First-principles data

r2SCAN-D4/SMD//B3LYP-D4 gives wet-chemical Si-Ge bond oxidation in SiGe (SiH(GeH<sub>3</sub>)<sub>2</sub>-GeH<sub>3</sub> cluster) by aqueous H<sub>2</sub>O<sub>2</sub> containing HCl (3 further explicit waters, etchant at 1 mol/L, its parts already together, one-step oxidation) (remark: this method missed its lab check; another saddle is lower in this method; ωB97M-V's barriers for Ge and SiGe are far above those from measured etch rates) a Gibbs free energy barrier at 25 °C (largest rise from the reactants or any preceding minimum) of 108.4 kJ/mol and a log10 k (Eyring, per bond, k in s⁻¹, 25 °C, 1 M preassociated etchant) of -6.2.

DD-PBE0 on HSE06 geometries gives Hf-site W next to an O interstitial in monoclinic HfO<sub>2</sub> (charge -1, spin 1/2, about C1 symmetry, nucleus: O with 1 W at 1.99 Å and 2 Hf at 2.07 to 2.14 Å, 1.99 Å from the atom with the most spin) an isotropic ¹⁷O HFCC of 0.64 MHz, an A<sub>dip</sub>(¹⁷O) (A∥ = A<sub>iso</sub> + 2A_dip) of -7.11 MHz, an electric quadrupole interaction constant eQV_zz/h of O-17 of -3.40 MHz and a Voronoi spin population of the atom of 0.048 electrons.

LAK on r2SCAN geometries predicts that a Ga atom (neighbours O at 1.82, 1.84, 1.84 and 1.84 Å; nearest metal In at 2.97 Å; 4.52 Å from the defect) at an O vacancy (charge +1; the missing O was bonded to 2 Ga and 1 Zn; nearest metals Ga at 1.7 Å, Zn at 1.7 Å, Ga at 2.9 Å, Ga at 3.1 Å and Ga at 3.3 Å) in amorphous In-Ga-Zn oxide (In:Ga:Zn = 1:4:1) (remark: not checked against measurements; a learned potential made the glass; the isotropic part lacks core polarization; this form is never the stable one in HSE06) has a ⁶⁹Ga Fermi-contact hyperfine constant of 63.6 MHz, a smallest-magnitude ⁶⁹Ga A-tensor principal value of 61.0 MHz, a ⁶⁹Ga HFC tensor principal value of intermediate magnitude of 61.4 MHz and a principal ⁶⁹Ga HFCC (largest in magnitude) of 68.5 MHz.

RPBE at r2SCAN's lattice gives Al-site Si next to Al-site Zr in 2H-AlN (charge +1, C1 symmetry, atom: the defect's Si, with 4 N as neighbours) a highest local vibrational mode (LVM) frequency with only this atom allowed to move of 573 cm^-1.

harmonic transition-state theory on r2SCAN+rVV10//rev-vdW-DF2 predicts that the reaction Rh(acac)(CO)2* → Rh(CO)2* + acac* on Rh(211) precovered with 1.7 acac per nm² (1.78 nm² cell, acac: acetylacetonate) (remark: the same calculation in rev-vdW-DF2 missed its lab check on clean surfaces' barriers; the slab's lower magnetic state isn't used; may be too fast, as any rise to the separated fragments isn't counted) has a log10 of the forward rate constant in s⁻¹ at 200 °C of 8.5, a log10 of the forward rate constant in s⁻¹ at 300 °C of 9.1 and a log10 of the forward rate constant in s⁻¹ at 400 °C of 9.5.

RPBE gives a Ga dangling bond back-bonded to three N atoms near the interface of SiO<sub>2</sub> on the polar faces of GaN (0.7 Å into the GaN from interface 1, the Ga face, (0001), of GaN against SiO2, total charge 0, reaction: among the atoms of Ga-F + H2O, a step that breaks Ga-F, Ga-O and Ga-O and forms Ga-O, Ga-O and Ga-F) (remark: one path at one site in one model; not checked against measurements) a reaction energy of -1.53 eV.

optB88-vdW//rev-vdW-DF2 gives Si<sub>3</sub>H<sub>8</sub> on CO-covered, Si-terminated NiSi<sub>2</sub>(111) (CO coverage 7.8 nm⁻²) (1.15 nm² cell) (remark: the same calculation in rev-vdW-DF2 missed its lab check on clean surfaces; the surface itself rearranges; the layer rearranges into a lower form than its reference; an adsorbed state may be short-lived; the layer has a lower arrangement that the search missed; the layer is metastable) an adsorption energy E<sub>ads</sub> (negative = bound) of -0.77 eV and a coverage-induced change in adsorption energy from the clean surface (positive if weaker) of -0.13 eV.

r²SCAN gives the 10 non-hydroxyl O atoms (those within 4 Å of the defect) at interstitial H (charge -1; as a hydroxyl; nearest metals Zn at 2.6 Å, In at 2.6 Å, Ga at 2.6 Å, Zn at 2.6 Å and Ga at 2.7 Å) in amorphous In-Ga-Zn oxide (In:Ga:Zn = 5:1:3) (remark: not checked against measurements; a learned potential made the glass; it may ionize in a larger cell; metals trap two of the electrons, and in HSE06 such forms are almost never as stable as charge +1; includes a lasting rearrangement of the glass; without the cell's charged background, about 0.2 eV higher per unit of positive charge) a mean O 1s ΔBE (initial state, same atoms, defective minus defect-free) of -0.14 eV.

HSE06 on r2SCAN geometries predicts that a Ga atom (bonded to 4 O at 1.81 to 1.90 Å) in amorphous In-Ga-Zn oxide (In:Ga:Zn = 2:3:1) (defect-free, quenched sample 8) (remark: such values missed their lab check; a learned potential made the glass) has a ⁷¹Ga quadrupolar coupling constant C_Q of -21.0 MHz.

PBEsol gives molybdenum atoms randomly occupying scandium lattice sites in cubic ScAl<sub>3</sub> (Pm-3m) (12.0 per 100 lattice sites, or 48% of the Sc sites) an atomic RMSD from ideal lattice sites of 0.13 Å and an ε₁,max over all cells, relative to the perfect crystal at equal volume, ±2 points of 0.8 %.

RPBE//r2SCAN+rVV10 gives the etch step (*As)2(*AsBr)GaBr → the surface without it + GaBr(g) (GaBr leaving; once the site has reacted with 1 Br2) on bare (110) surface of GaAs (1.35 nm² cell) (remark: not checked against measurements) an energy change on reaction to the separated products of 1.30 eV and a desorption energy of the gas-phase product of 0.46 eV.

r²SCAN predicts that interstitial hydrogen near the GeO<sub>2</sub>/Ge(110) heterointerface (1.8 Å into the amorphous GeO2 from interface 2, bonded to 1 O at charge +1, bonded to 1 O at charge -1, Fermi level at the VBM of Ge, against H2 molecules) (remark: one site in one model; the H stays a proton, with its electrons on the stack's own atoms; not checked against measurements) has an E^f (q = 0) of 0.76 eV and an E^f (q = -1) of 1.09 eV.